Within DFT-r2SCAN, La2O5Sc2 [Imma] is found to have a net magnetic moment μ of 0.00 μB/atom. Within r2SCAN+rVV10, monticellite (CaMgSiO4) [Pnma] is found to have a computed band-gap energy of 5.42 eV. Mo8O32RuZr7 [I-42m] was studied in r2SCAN+U, where its ΔHf equals -2.73 eV/atom. Ge2La2Pd5 [R-3m] was studied in DFT-r2SCAN, where its net magnetic moment μ equals 0.00 μB/atom. Within DFT-HSE06, ordered MgSnAs0.5P1.5 [C2] is found to have a valence band complexity factor Nv*K* from HSE06 of 1.1, a minimum effective mass of holes over all directions at the HSE06 level of 0.36 m0, a largest eigenvalue of the HSE06 hole effective mass tensor of 1.01 m0, a minimum same-k energy spacing between the topmost valence band and the next near the valence band maximum in HSE06 of 0.04 eV, an assured HSE06 complexity factor for holes of 1.1 and an assured HSE06 hole DOS effective mass of 0.60 m0. CrHgO6Te [C2/c] was studied in r2SCAN+rVV10, where its ΔHf equals -1.33 eV/atom. A (40-1)-oriented surface of Mo4V3W4 [C2/m] was studied in DFT-r2SCAN, where its surface energy equals 3.46 J m-2. Within r2SCAN+U+rVV10, BrMn2O6Sb3 [P2/c] is found to have a cell volume per atom of 17.0 A^3/atom. Within DFT-r2SCAN, a (13-41)-oriented surface of H3InO3 [R-3] is found to have a surface energy of 0.85 J m-2. Cu5FeO8 [P-1] was studied in r2SCAN+U, where its maximum local magnetic moment equals 3.88 Bohr magnetons, its volume magnetization μ0M equals 0.37 T, its unsigned degree of spin polarisation at EF equals 28 % and its energetic preference for ferromagnetism over the lowest-lying alternative ordering equals 7 meV per magnetic atom. A (110)-oriented surface of ordered HgTe0.8S0.2 [Imm2] was studied in r2SCAN+rVV10, where its surface energy equals 0.30 J m-2. Within DFT-r2SCAN, the (102) surface of AgCuZnSiTe4 [I-4] is found to have a surface energy of 0.39 J m-2. The (100) surface of LiSn4Se5 [I4/m] was studied in r2SCAN+rVV10, where its E_vac − EF equals 4.54 eV. Within DFT-r2SCAN, In5Sb3SnTe [P1] is found to have a cell volume per atom of 35.8 A^3/atom. A neutral vacant C site (Va_C) in C2Nb2V [C2/m] was studied in DFT-r2SCAN, where its total magnetic moment change ΔM upon vacancy formation equals 0.00 Bohr magnetons. Within DFT-r2SCAN, MgTiN2 [Pnma] is found to have a modulus of rigidity of 86 GPa and an elastic modulus of 221 GPa. Within DFT-r2SCAN, Sr2FeIrO6 [P-1] is found to have a ΔHf of -2.09 eV/atom. A (221)-oriented surface of Fe2MnSn3 [Cmmm] was studied in DFT-r2SCAN, where its surface energy equals 1.07 J m-2. Within r2SCAN+U, C15Co16O48Si [R32] is found to have a modulus of rigidity of 60 GPa and an elastic modulus of 156 GPa. Within DFT-r2SCAN, B8La9Na3O27 [P-62m] is found to have a mass per unit volume of 5.11 g/cm3, a signed distance to the hull of all other phases (positive above) of -8 meV/atom and a cohesive energy of 6.73 eV/atom. The (001) surface of Hf5ZrC4 [C2/m] was studied in DFT-r2SCAN, where its E_vac − EF equals 3.26 eV. BiLaSn [Cmcm] was studied in DFT-r2SCAN, where its cell volume per atom equals 31.6 A^3/atom. Sr2Zn3As2O2 [I4/mmm] was studied in Slack's formula on r2SCAN's elastic constants, where its κL (Slack, 300 K) equals 8.3 W m⁻¹ K⁻¹. Within DFT-r2SCAN, Ge4IrLa2Pd3 [P-4m2] is found to have a net magnetic moment μ of 0.00 μB/atom.